{"formula": "cubic Ag1 Li2 Sn1", "sg": "F-43m", "xc": "RPBE + Boltzmann transport with electron-phonon scattering", "remark": "the same calculation in r2SCAN missed its lab check", "resistivity due to electron-phonon scattering at 295 K [μΩ-cm]": 10.8, "EMFP at 295 K (ρλ product / phonon-limited resistivity) [nm]": 11.7}
{"formula": "a-InGaZnO4 obtained at a quenching rate of 3 K ps⁻¹", "case": "O atom (bonded to 1 In and 3 Zn; 3.58 Å from the defect) at an O vacancy holding one H (charge +1; as H on metal; the missing O was bonded to 1 Ga and 3 Zn; nearest metals Ga at 1.8 Å, Zn at 1.9 Å, Zn at 2.9 Å, Zn at 3.1 Å and Ga at 3.3 Å)", "xc": "LAK on r2SCAN geometries", "remark": "such values missed their lab check; a learned potential made the glass; includes a lasting rearrangement of the glass", "NQCC C_Q for ¹⁷O [MHz]": 2.64}
{"formula": "amorphous In-Ga-Zn oxide (In:Ga:Zn = 1:1:2)", "case": "O atom (bonded to 2 In and 1 Ga at 1.83 to 2.16 Å), defect-free, quenched sample 4", "xc": "LAK on r2SCAN geometries", "remark": "such values missed their lab check; a learned potential made the glass; the sign means little, as η is near 1", "NQCC C_Q for ¹⁷O [MHz]": -4.04}
{"formula": "polar Pca2₁ phase of ZrO2 with 12.5 cat.% Gd and compensating vacancies on 3.12% of O sites", "case": "zero pressure, one Zr28Gd4O62 SQS", "xc": "r2SCAN+rVV10", "remark": "a more distorted form of the stress-free polar phase is lower", "Born effective charge Z* of Gd (average) [e]": 4.05, "Born effective charge Z* of Zr (average) [e]": 5.30, "Born effective charge Z* of O (average) [e]": -2.65}
{"formula": "fluorite-type PtAl2", "sg": "Fm-3m", "xc": "r²SCAN", "remark": "not checked against measurements", "spin-summed Fermi surface area [Å⁻²]": 37.4, "average Fermi velocity [×10⁵ m/s]": 11.2, "DOS at E_F [states/(eV atom)]": 0.378}
{"formula": "B-tantalum(V) oxide", "case": "Zn in an interstitial position", "xc": "DD-RSH-CAM", "remark": "a lower state may be missing; this method missed its lab check on levels", "PL band width W(300 K) for hole capture by the +1 state [eV]": 0.61}
{"formula": "H-covered Si(001)-2×1", "case": "reaction SiH2(g) + H* → SiH3* (insertion in a surface bond) at a surface Si atom, 2.36 nm² cell", "xc": "RPBE//r2SCAN+rVV10", "remark": "not checked against measurements; a structure isn't fully relaxed", "reaction energy relative to the separated reactants [eV]": -2.47}
{"formula": "cubic niobium metal (Nb)", "sg": "Im-3m", "case": "freestanding 0.48 nm thick membrane with (111) surface orientation, made, thickness of 5 atomic planes", "xc": "PBEsol + non-self-consistent spin-orbit coupling on rescaled r2SCAN geometries", "DOS at E_F [states/(eV atom)]": 0.982}
{"formula": "tetragonal Rh2 Si2 Y1", "sg": "I4/mmm", "xc": "PBEsol", "remark": "not checked against measurements", "ρλ along the a axis at constant λ [×10⁻¹⁶ Ω m²]": 19.0, "ρ₀λ product along c (constant mean free path approximation) [×10⁻¹⁶ Ω m²]": 10.9, "direction-averaged ρ₀λ product (constant mean free path approximation) [×10⁻¹⁶ Ω m²]": 15.2}
{"formula": "gaseous Se(OH)(OiPr)", "case": "name: hydroxo(isopropoxo)selenium", "xc": "r2SCAN-D4//ωB97X-D3(BJ)", "remark": "not checked against measurements", "vertical ionization potential [eV]": 8.47, "AEA [eV]": 0.96, "anion vertical detachment energy [eV]": 2.52}
{"formula": "gas-phase ion-pair formation e⁻ + SiMe2Br2 → SiMeBr2⁺ + CH3⁻ + e⁻", "xc": "B2GP-PLYP-D3(BJ)//ωB97X-D3(BJ)", "remark": "not checked against measurements", "E_th (thermochemical, 0 K) [eV]": 10.96}
{"formula": "rutile TiO2 with 1 La for Ti and 1 Ta for Ti in 16 formula units", "case": "lowest arrangement found, stress-free, space group P1, the ideal rutile cell's axes a ≤ b, single domain at 0 K and fixed strain", "xc": "LDA", "remark": "the same calculation in r2SCAN+rVV10 missed its lab check; the rutile cell is partly reconstructed; the rutile cell can't hold a distortion that may lower it; the cell is polar, so this may be a frozen ferroelectric's response; undoped rutile TiO2 comes out much too soft", "static relative permittivity ε_r (lowest principal value)": 66.6, "middle eigenvalue of the static dielectric tensor": 134, "maximum principal static relative permittivity": 192}
{"formula": "alpha-aluminium oxide", "case": "C dopant on an O site, charge state -1, 1 unpaired electron, free-carrier scattering neglected, defect concentration 1 × 10²⁰ cm⁻³", "xc": "r2SCAN + T-matrix and Boltzmann transport", "remark": "this method missed its lab check on dopants that give free carriers; the defect's scattering is probably a little low; leaves out scattering by the defect's spin or reorientation", "κ_lat perpendicular to c at 300 K [W/mK]": 36.2, "phonon thermal conductivity parallel to the c-axis at T = 300 K [W/mK]": 37.8}
{"formula": "clean (111) surface of platinum in comparison with amorphous SiO2 bearing 4.1 OH per square nanometer", "case": "initial uptake of HfCl4 after the inhibitor aniline (100 Pa; a full layer wherever it stays), precursor pressure of 10 Pa", "xc": "transition-state theory on r2SCAN+rVV10 (no better than guessing on published processes)", "remark": "this method missed its lab check on sticking probabilities; first steps on ideal surfaces, not a film's selectivity; one patch of a glass that a learned potential made; the slab has a lower form; this approach missed its lab check on selectivity", "log10 of the uptake selectivity for Pt(111) over SiO2 (ratio of rates) at 150 °C": 0.0}
{"formula": "gaseous Ru(MeCp)⁻", "case": "triplet, anion of: (methylcyclopentadienyl)ruthenium", "xc": "PBE0-D3(BJ)//ωB97X-D3(BJ)", "remark": "a ground state's spin is unsure", "electronic energy of the quintet relative to the triplet [eV]": 0.03}
{"formula": "clean Al(100) surface", "case": "recoil ejection of Al from the surface, kick 50° from the outward normal at a random open azimuth to the Al atom, which has 8 Al-Al bonds to the surface and is outermost, 1.27 nm² cell at 0 K", "xc": "RPBE on r2SCAN geometries", "remark": "the same calculation in r2SCAN missed its lab check on differences between elements' cohesive energies", "ΔE for removal of neutral Al to infinity (all atoms frozen) [eV]": 3.66}